First-principles data

Formula & Space group & Case & Method & Remark & WF [eV] & lab value \\
\hline
CaGe3 & - & film with its surfaces parallel to the (101) planes, with a thickness of about 13 Å & HSE & doubtful: this k-mesh is coarse for a metal & 4.1 & - \\
Zr2Ta2WC5(100) surface & C2/m & film 18.4 angstroms in thickness & r2SCAN+SOC & - & 4.3 & - \\
Sc2Ag2Al & Cmmm & (110) surface, 4.2 Å film & GGA-PBEsol & - & 3.5 & - \\
Ni3Si4(001) surface & C2/m & film 4.5 angstroms in thickness & HSE & - & 4.5 & - \\
Rh5NiAl4 & P4/mmm & (110) surface, 8.4 Å film & r2SCAN+rVV10 & - & 4.9 & - \\
PtNiAl3(11-20) surface & P3m1 & film 8.2 angstroms in thickness & WC & - & 4.8 & - \\
TaRh3 & - & (111) film, about 11 Å thick & WC & - & 4.9 & - \\
Au5Cu(10-10) surface & P-62m & film 17.0 angstroms in thickness & r2SCAN-L & - & 4.9 & - \\
VMoRu(110) surface & P4/nmm & film 8.5 angstroms in thickness & r²SCAN & - & 4.6 & - \\
Ag3ZnAl6(10-10) surface & P-3m1 & film 10.2 angstroms in thickness & HSE03 & - & 4.2 & - \\
Co2PtNi3Al6(100) surface & P2/m & film 18.3 angstroms in thickness & r2SCAN+rVV10 & - & 4.8 & - \\
TiTa6Nb2(11-20) surface & P-3m1 & film 9.2 angstroms in thickness & r2SCAN+D3(BJ) & - & 4.8 & - \\
Ti5Co4Al & P4/mmm & (101) surface, 5.7 Å film & r²SCAN & doubtful & 4.0 & - \\
RhAuCu2(110) surface & P4/mmm & film 5.8 angstroms in thickness & r²SCAN & - & 5.0 & - \\
Nb5Sn(100) surface & Cmmm & film 6.9 angstroms in thickness & HSE03 & - & 4.7 & - \\
Zr6CuAs2 & - & film with its surfaces parallel to the (10-10) planes, ~13 Å thick, indexed on the ordered crystal's axes & HSE & - & 3.6 & - \\
Y5Sc4In4(101) surface & I4/m & film 4.4 angstroms in thickness & HSE & - & 2.6 & - \\
Sc2PAs & P63/mmc & (11-20) surface, 9.4 Å film & AM05 & - & 4.0 & - \\
Y3Co2Zn(110) surface & P4/mmm & film 9.4 angstroms in thickness & GGA-PBEsol & - & 3.4 & - \\
Ta5Fe & P4/mmm & (101) surface, 12.1 Å film & MS-B86bl & - & 3.5 & - \\
PdAu3In(110) surface & Cmcm & film 8.0 angstroms in thickness & HSE & - & 4.7 & - \\
AlB2-type ScB2 & P6/mmm & (10-11) surface, 12.8 Å film & r²SCAN & - & 3.8 & ScB2 (P6/mmm): work function 2.9 eV (298 K) \\
BaCu2Al & P63/mmc & (10-10) surface, 3.7 Å film & r²SCAN & doubtful & 3.6 & - \\
CaLaCo4P4 & P4/mmm & (101) surface, 3.5 Å film & HSEsol & doubtful & 4.7 & - \\
Sr3Au4Cu2(001) surface & C2/m & film 8.4 angstroms in thickness & r2SCAN+D3(BJ)-ATM+SOC & - & 3.2 & - \\
La2AuZnSi2 & P-6m2 & (11-20) surface, 8.5 Å film & HSEsol & - & 3.6 & - \\
CoRhF6(11-20) surface & R-3 & film 5.0 angstroms in thickness & PBEsol+SOC & - & 7.5 & - \\
IrIn3(100) surface & Pnma & film 7.5 angstroms in thickness & GGA-PBEsol & - & 4.1 & - \\
Nb4Mo & - & film with its surfaces parallel to the (110) planes, approximately 10 Å thick, {310} in cubic notation, with tungsten replacing the outermost niobium & r²SCAN & - & 4.1 & - \\
Sr3Pd2Ge4(110) surface & C2/m & film 7.8 angstroms in thickness & r²SCAN & - & 3.4 & - \\
Ta2Ru3 & I4/mmm & (110) surface, 4.5 Å film & LDA & - & 4.4 & - \\
La2Rh2Au(100) surface & P4/mbm & film 11.1 angstroms in thickness & HSE & - & 2.7 & - \\